Computed values

monoclinic C$_2$Sc$_5$Y in C2/m; PET-OMAD-S (machine-learned potential); bulk modulus B 66 GPa
cubic AlMg$_3$Pd$_4$ in Im$\bar{3}$m; DFT-r2SCAN; bulk modulus B 122 GPa
orthorhombic AlLaMgNi in Cmc2$_1$; DFT-PBEsol; bulk modulus B 71 GPa
AlGaPbBr6 in R3; MACE-MPA-0+D3(BJ) (machine-learned potential); bulk modulus B 8 GPa
monoclinic Cu$_5$Ni$_6$Ta in P2/m; SevenNet-l3i5 (machine-learned potential); bulk modulus B 180 GPa
orthorhombic CuScSrTe$_3$ in Cmcm; PET-OMAD-S (machine-learned potential); bulk modulus B 42 GPa
orthorhombic Al$_3$GaS$_4$Se$_4$Zn$_2$ in P222; SevenNet-l3i5 (machine-learned potential); bulk modulus B 47 GPa
tetragonal NiRuSn$_2$Ta$_2$ in I$\bar{4}$2d; MACE-MPA-0 (machine-learned potential); bulk modulus B 184 GPa